First-principles data

| compound | space group | system | functional | remark | result |
|---|---|---|---|---|---|
| W solute at the Σ9 (221)[1-10] STGB in fcc Ir | - | substituting for Ir, 4.51 solute atoms per nm² | PBEsol + Landauer transport | the same calculation in r2SCAN missed its lab check on pure metals' clean boundaries; may not be converged | solute-induced increase in specific grain boundary resistance 0.244 fΩ m²; AR 0.854 fΩ m²; electron reflection coefficient R (mean) 62.8 %; G/A (Landauer) 0.7354 ×10¹⁵ S/m² |
| pristine TiN(100) | - | Cl atom (in Cl4W; bonded to W, and to Ti of the surface; one of 4 alike) of the adsorbed product of the step WCl5 → WCl4* + Cl*, coverage 0.86 per nm² | RPBE ΔSCF on r2SCAN+rVV10 geometries | not checked against measurements; may be in another magnetic state; the product may have lower forms | ΔBE(Cl 2p3/2) vs. Cl bonded to H in HCl(g) (adsorbate-free surface work function Φ added) -5.62 eV |
| gaseous Fe(CO)4(PF3) | - | name: tetracarbonyl(trifluorophosphine)iron | ωB97X-D3(BJ) | - | net atomic charge of iron in the Hirshfeld scheme -0.13 e; lowest carbonyl ligand Hirshfeld charge q(CO) 0.00 e; most positive Hirshfeld charge on a single CO ligand 0.05 e; q_Hirshfeld(PF3) 0.04 e |
| interstitial-type H defect near the boundary of non-crystalline Y2O3 on non-crystalline SiO2 | - | 5.6 Å into the amorphous Y2O3 from interface 2, bonded to 1 O + 1 Y at charge +1, bonded to 4 Y at charge -2 | HSE06 | one site in one model; its depth differs with its charge | M_tot (spin) for charge state -2 1 μB; shortest bond length of the H atom, to Y, charge state -2 2.107 angstrom; IAO-based partial atomic charge on H at total charge -2 -0.26 e; Hirshfeld spin on the main spin-bearing atom, Y, q = -2 0.27 μB |
| TiAl3 | I4/mmm | Br_i, most stable site, Br takes a site of Al and pushes that atom out, Br next to 6 Al and 3 Ti, host Al displaced off the lattice sites, Br taken from Br2 gas | r2SCAN | not checked against measurements | solution energy E_sol excluding zero-point energy 4.65 eV; ZPE-corrected solution energy 4.67 eV |
| a bilayer of GaSe-type Ga2SeTe (Se-Ga-Ga-Te from the bottom) with its upper layer shifted 5/6 of the cell's long diagonal from AbbA AbbA stacking | - | sites lettered from the bottom, anions in capitals, AbbA BccB is at 1/3 | r2SCAN+rVV10 | not checked against measurements | total energy relative to the AbbA BccB-stacked bilayer 49.26 meV per unit cell; interlayer distance between facing atomic planes 3.827 angstrom; potential step (top vacuum minus bottom vacuum) 706.9 mV |
| Si0.5Ge0.5(100)-(2×1) with one H on each dimer atom, then O added at 13.1 per nm² | - | recoil ejection of SiO from the surface, kick along the outward normal to the group SiO as a whole with ligands that it shared with its neighbours, which has 3 Si-O and 1 O-Si bonds to the surface and whose Si lies 4.83 Å below the highest atom, 1.22 nm² cell at 0 K, one trajectory after a recoil of 22.4 eV | r2SCAN molecular dynamics | - | sphere-integrated magnetic moment on the SiO fragment after 224.56 fs 0.00 μB |
| gaseous Te(NHMe)(NEtMe)⁺ | - | doublet, cation of: (ethylmethylamido)(methylamido)tellurium | ωB97X-D3(BJ) | the ion is at best metastable | ZPE 4.503 eV |
| reaction HI* → H* + I* on Ru(0001) precovered with 0.6 cymene per nm² | - | 1.59 nm² cell, cymene: p-cymene | harmonic transition-state theory on r2SCAN+rVV10//rev-vdW-DF2 | the same calculation in rev-vdW-DF2 missed its lab check on clean surfaces' barriers; the path may rise further; only an estimate, as no saddle converged | log10 of the backward rate constant in site⁻¹ s⁻¹ at 300 °C and unit coverages -9.7 |
| dissociation of surface-bound SiI2N(C(CH3)(NCH3))(CH3) into surface-bound N,N'-dimethylacetamidinate (Me-amd) and SiI2 on Ni/Si-terminated NiSi(010) (axes b < a < c) | - | Me-amd: N,N'-dimethylacetamidinate | r2SCAN+rVV10//rev-vdW-DF2 | not checked against measurements | reaction energy E_rxn, non-interacting separate adsorbates -0.97 eV |
| tetragonal P42/nmc Hf0.5Zr0.5O2 with La substituting 6.25% of the cation sites and H substituting 3.12% of the anion sites | - | stress-free, one quasi-random Hf15Zr15La2O62H2 cell | r2SCAN+rVV10 | - | effective coordination of O atoms 3.3; average first-shell bond length of O 2.151 angstrom; effective coordination of H atoms 2.8; average first-shell bond length of H 2.120 angstrom |
| 4H-SiC | - | Ti_Si–Si_C, 4H polytype, charge +1, spin 1/2, on the quasi-cubic site of C and the quasi-cubic site of Si, about C3v symmetry, nucleus: Si with 4 C at 1.89 to 1.90 Å, 3.36 Å from the atom with the most spin | HSE06 | the isotropic part lacks core polarization | ²⁹Si Fermi contact term -15.9 MHz; axial component b of the ²⁹Si hyperfine tensor (A∥ = a + 2b) -0.34 MHz |
| Nb(OH)Cl4 + H2O → Nb(OH)2Cl3 + HCl (gas-phase protonolysis) | - | - | ωB97X-D3(BJ) | - | entropy of activation at 298 K with respect to the free reactants (singlet channel, 1 bar standard state) -155.2 J/(mol K); zero-point energy of the singlet transition state relative to the separated reactants -2.9 kJ/mol |
| Al7BN8 | Cm | Li_i, an ordered alloy, with the pure elements as reservoirs | rev-vdW-DF2 with HSE06 band edges | a lower state may be missing; not checked against measurements | formation energy (EF = Eg/2) 0.76 eV; favored charge state for the Fermi level at the gap center 1 e |
| a (110) superlattice of perovskite SrTiO3 and CaTiO3 | - | 2 and 2 cation planes in turn, stress-free, space group P-1 | r2SCAN+rVV10 | not checked against measurements | fractional contribution of oxygen to the valence band edge 0.96; fraction of Ti character at the bottom of the conduction band 0.94 |
| N2O adsorbed on Mo(110) in the presence of 1.7 preadsorbed ethylbenzene molecules per nm² | - | 1.75 nm² cell, PhEt: ethylbenzene | optB88-vdW//rev-vdW-DF2 | the same calculation in rev-vdW-DF2 missed its lab check on clean surfaces; it may split as it lands; the search may have missed a lower arrangement of the layer | adsorption energy E_ads (negative = bound) -3.04 eV |